orthorhombic Ni2CrMnAs2 in Pmm2, orthorhombic, 1 + 1 superlattice
functional: GGA-PBEsol
average bond length from Cr to its 9 closest atoms: 2.629 angstrom